Compound, System, Theory, Remark, Energy relative to the polar Pca21 film [meV per formula unit]
antipolar o-HfO2 (Pbca) with 3.12% Sr cation substitution compensated by 1.56% vacancies on the O sublattice, "clamped to the polar phase's (001) plane at -2% biaxial strain, in its own lowest orientation, one quasi-random Hf31SrO63 cell", r²SCAN+rVV10, not checked against measurements, -50.5
"HfO2 in the tetragonal P42/nmc structure with Al replacing 6.25% of the cations, charge-balanced by vacancies on 1.56% of the O sites", "clamped to the polar phase's (111) plane at +2% biaxial strain, in its own lowest orientation, one quasi-random Hf30Al2O63 cell", HSE06 on r²SCAN+rVV10 geometries, "the same calculation in r2SCAN+rVV10 missed its lab check; the tetragonal cell is distorted, and is tetragonal only on average", 22.2
"Ce-doped t-ZrO2 (P42/nmc, 6.25% Ce on cation sites)", "clamped to the polar phase's (111) plane at +2% biaxial strain, in its own lowest orientation, one quasi-random Zr30Ce2O64 cell", HSE06 on r²SCAN+rVV10 geometries, "the same calculation in r2SCAN+rVV10 missed its lab check; the tetragonal cell is distorted, and is tetragonal only on average", 10.5
Ti-doped monoclinic Hf0.5Zr0.5O2 (P21/c) with 6.25% of cation sites substituted, "clamped to the polar phase's (111) plane at -2% biaxial strain, in its own lowest orientation, one quasi-random Hf15Zr15Ti2O64 cell", DFT (PBEsol), not checked against measurements; the monoclinic phase is strongly distorted, -11.0
HfO2 in the monoclinic P21/c phase, "clamped to the polar phase's (011) plane at +3% biaxial strain, in its own lowest orientation", DFT (r2SCAN), not checked against measurements, -12.7
Sc-doped polar orthorhombic Hf0.5Zr0.5O2 (Pca2₁) with Sc on 6.25% of cation sites and charge-compensating vacancies on 1.56% of O sites, "clamped to the polar phase's (111) plane at -2% biaxial strain, in its own lowest orientation, one quasi-random Hf15Zr15Sc2O63 cell", r²SCAN+rVV10, not checked against measurements, -1.0
ZrO2 in the monoclinic P21/c phase, "clamped to the polar phase's (001) plane at 0% biaxial strain, in its own lowest orientation", DFT (r2SCAN), not checked against measurements, -43.7
Hf0.5Zr0.5O2 with the antipolar Pbca structure, "clamped to the polar phase's (001) plane at +3% biaxial strain, in its own lowest orientation, one quasi-random Hf16Zr16O64 cell", DFT (LDA), not checked against measurements, -30.2
antipolar o-ZrO2 (Pbca) with 6.25% Y cation substitution compensated by 1.56% vacancies on the O sublattice, "clamped to the polar phase's (001) plane at +1% biaxial strain, in its own lowest orientation, one quasi-random Zr30Y2O63 cell", r²SCAN+rVV10, not checked against measurements, -12.2
Mg-doped polar orthorhombic ZrO2 (Pca2₁) with Mg on 3.12% of cation sites and charge-compensating vacancies on 1.56% of O sites, "clamped to the polar phase's (111) plane at 0% biaxial strain, in its own lowest orientation, one quasi-random Zr31MgO63 cell", DFT (PBEsol), not checked against measurements, 0.0
antipolar orthorhombic (Pbca) ZrO2 with Si on 6.25% of the cation sites, "clamped to the polar phase's (111) plane at +1% biaxial strain, in its own lowest orientation, one quasi-random Zr30Si2O64 cell", DFT (LDA), not checked against measurements; the polar phase is strongly distorted, 30.8
Y-doped polar orthorhombic Hf0.5Zr0.5O2 (Pca2₁) with Y on 6.25% of cation sites and charge-compensating vacancies on 1.56% of O sites, "clamped to the polar phase's (111) plane at +1% biaxial strain, in its own lowest orientation, one quasi-random Hf15Zr15Y2O63 cell", DFT (PBEsol), not checked against measurements, 0.0
antipolar o-HfO2 (Pbca) with 3.12% Mg cation substitution compensated by 1.56% vacancies on the O sublattice, "clamped to the polar phase's (001) plane at -3% biaxial strain, in its own lowest orientation, one quasi-random Hf31MgO63 cell", r²SCAN+rVV10, not checked against measurements, -91.7
monoclinic (P21/c) Hf0.5Zr0.5O2 with Ga on 6.25% of the cation sites and compensating vacancies on 1.56% of the O sites, "clamped to the polar phase's (001) plane at 0% biaxial strain, in its own lowest orientation, one quasi-random Hf15Zr15Ga2O63 cell", DFT (r2SCAN), not checked against measurements, -38.1
antipolar o-ZrO2 (Pbca) with 3.12% Ca cation substitution compensated by 1.56% vacancies on the O sublattice, "clamped to the polar phase's (001) plane at -3% biaxial strain, in its own lowest orientation, one quasi-random Zr31CaO63 cell", HSE06 on r²SCAN+rVV10 geometries, not checked against measurements, -73.1
antipolar o-ZrO2 (Pbca) with 3.12% Ba cation substitution compensated by 1.56% vacancies on the O sublattice, "clamped to the polar phase's (001) plane at +2% biaxial strain, in its own lowest orientation, one quasi-random Zr31BaO63 cell", HSE06 on r²SCAN+rVV10 geometries, not checked against measurements, -17.8
"ZrO2 in the tetragonal P42/nmc structure with Gd replacing 6.25% of the cations, charge-balanced by vacancies on 1.56% of the O sites", "clamped to the polar phase's (111) plane at +1% biaxial strain, in its own lowest orientation, one quasi-random Zr30Gd2O63 cell", DFT (PBEsol), the same calculation in r2SCAN+rVV10 missed its lab check, -2.1
Ba-doped Pbcn HfO2 (3.12 cat.% Ba) with compensating O vacancies on 1.56% of O sites, "clamped to the polar phase's (001) plane at -1% biaxial strain, in its own lowest orientation, one quasi-random Hf31BaO63 cell", DFT (r2SCAN), not checked against measurements, 23.1
polar orthorhombic (Pca21) HfO2 with Ca on 3.12% of the cation sites and compensating vacancies on 1.56% of the O sites, "clamped to the polar phase's (001) plane at +1% biaxial strain, in its own lowest orientation, one quasi-random Hf31CaO63 cell", DFT (PBEsol), not checked against measurements, -5.5
Ti-doped monoclinic HfO2 (P21/c) with 6.25% of cation sites substituted, "clamped to the polar phase's (111) plane at +3% biaxial strain, in its own lowest orientation, one quasi-random Hf30Ti2O64 cell", HSE06 on r²SCAN+rVV10 geometries, not checked against measurements, -32.5
antipolar orthorhombic (Pbca) ZrO2 with Sc on 6.25% of the cation sites and compensating vacancies on 1.56% of the O sites, "clamped to the polar phase's (111) plane at -3% biaxial strain, in its own lowest orientation, one quasi-random Zr30Sc2O63 cell", DFT (LDA), not checked against measurements, -15.6
antipolar orthorhombic (Pbca) ZrO2 with Ge on 6.25% of the cation sites, "clamped to the polar phase's (001) plane at 0% biaxial strain, in its own lowest orientation, one quasi-random Zr30Ge2O64 cell", r²SCAN+rVV10, not checked against measurements, 20.8
Hf0.5Zr0.5O2 (Pca2₁) doped with Si at 6.25% of the cation sublattice, "clamped to the polar phase's (111) plane at -2% biaxial strain, in its own lowest orientation, one quasi-random Hf15Zr15Si2O64 cell", HSE06 on r²SCAN+rVV10 geometries, not checked against measurements, 0.0
"Ce-substituted Pbca Hf0.5Zr0.5O2 (antipolar orthorhombic), Ce/(all cations) = 6.25%", "clamped to the polar phase's (001) plane at +2% biaxial strain, in its own lowest orientation, one quasi-random Hf15Zr15Ce2O64 cell", HSE06 on r²SCAN+rVV10 geometries, not checked against measurements, -6.9
"ZrO2 in the tetragonal P42/nmc structure with Sr replacing 3.12% of the cations, charge-balanced by vacancies on 1.56% of the O sites", "clamped to the polar phase's (111) plane at 0% biaxial strain, in its own lowest orientation, one quasi-random Zr31SrO63 cell", DFT (r2SCAN), the same calculation in r2SCAN+rVV10 missed its lab check, 21.7
"Si-substituted Pbca HfO2 (antipolar orthorhombic), Si/(all cations) = 6.25%", "clamped to the polar phase's (001) plane at -2% biaxial strain, in its own lowest orientation, one quasi-random Hf30Si2O64 cell", DFT (LDA), not checked against measurements, -10.0
"Hf0.5Zr0.5O2 in the tetragonal P42/nmc structure with La replacing 6.25% of the cations, charge-balanced by vacancies on 1.56% of the O sites", "clamped to the polar phase's (001) plane at -1% biaxial strain, in its own lowest orientation, one quasi-random Hf15Zr15La2O63 cell", DFT (PBEsol), the same calculation in r2SCAN+rVV10 missed its lab check, 19.4
"ZrO2 in the tetragonal P42/nmc structure with Al replacing 6.25% of the cations, charge-balanced by vacancies on 1.56% of the O sites", "clamped to the polar phase's (001) plane at -1% biaxial strain, in its own lowest orientation, one quasi-random Zr30Al2O63 cell", r²SCAN+rVV10, this method missed its lab check, -3.9
monoclinic (P21/c) Hf0.5Zr0.5O2 with Ge on 6.25% of the cation sites, "clamped to the polar phase's (111) plane at +2% biaxial strain, in its own lowest orientation, one quasi-random Hf15Zr15Ge2O64 cell", HSE06 on r²SCAN+rVV10 geometries, not checked against measurements, 6.8